Calculations on Ba3Al2MoO9 [P-3m1] (at 2 GPa) with DFT-HSE06 yield a volume change of -1.282 %.